Task: estimate the DFT-r2SCAN result for the Cu_Pd defect in Ag1 Pd2 V1 (P4/mmm) (1 in every 16 substituted).
Answer: substitution energy 0.57 eV

Q: What does DFT-r2SCAN give for As substituting for S (next to 1 Ag, 2 Cr and 1 Ti) in AgCrTiS4 (I212121) (1 in 16)?
A: The substitution energy is 2.16 eV.

Task: estimate the DFT-r2SCAN result for the Bi_Te defect in ordered BeSe0.5Te0.5 (I-42d) (1 in every 16 substituted).
Answer: substitution energy 2.78 eV

Task: estimate the DFT-HSE06 result for P substituting for O in YCu3O4 (Pm-3n) (1 in 16).
Answer: substitution energy 3.47 eV

Q: What does DFT-r2SCAN give for the As_O defect (3-fold site) in Hf1 Nb3 O6 (R-3) (1 in every 24 substituted) (remark: doubtful: two programs disagree under PBEsol)?
A: The substitution energy is 6.95 eV.

Q: What does r2SCAN+rVV10 give for Pd substituting for Pt (site 1 of 5) in VPt14Zn (P4/mmm) (1 in 28)?
A: The substitution energy is -0.30 eV.

Q: What does PET-OMat-S (machine-learned potential) give for the In_Sn defect (site 1 of 3) in Hf1 O8 Sn3 (Cm) (1 in every 9 substituted)?
A: The substitution energy is 1.60 eV.

Q: What does optB88-vdW give for the Sn_In defect in Ti2InN MAX phase (1 in every 8 substituted) (remark: doubtful: it includes the strain energy of another functional's geometry)?
A: The substitution energy is -0.03 eV.

Q: What does DFT-PBEsol give for the Ba_Rb defect in F2 Rb1 (I4/mmm) (1 in every 8 substituted)?
A: The substitution energy is -6.01 eV.

Task: estimate the DFT-r2SCAN result for the Cu_Mg defect in Hf2 Mg2 Ti1 (I4/mmm) (1 in every 10 substituted).
Answer: substitution energy 0.29 eV

Q: What does DFT-HSE06 give for the Ga_Mg defect in Mg1 S4 Se1 Zn4 (Imm2) (1 in every 5 substituted) (remark: doubtful: the cell isn't fully relaxed)?
A: The substitution energy is 3.06 eV.

Task: estimate the DFT-r2SCAN result for the Si_P defect in Al7 As6 P1 (Cm) (1 in every 5 substituted).
Answer: substitution energy 2.82 eV

Q: What does DFT-HSE06 give for the Al_Si defect (next to 3 Co and 6 Zr) in Co1 Si1 Zr1 (P2_1/m) (1 in every 12 substituted) (remark: doubtful: it includes the strain energy of another functional's geometry)?
A: The substitution energy is 1.45 eV.

Task: estimate the DFT-PBEsol result for Bi substituting for Sb in Hf4AlC2Sb (P-6m2) (1 in 4).
Answer: substitution energy 0.69 eV

Q: What does DFT-HSE06 give for the In_Ti defect in C54 TiSi2 (1 in every 12 substituted)?
A: The substitution energy is 4.72 eV.

Task: estimate the DFT-PBEsol result for the O_As defect (site 2 of 3) in As5 In6 P1 (R3) (1 in every 20 substituted) (remark: doubtful).
Answer: substitution energy -0.89 eV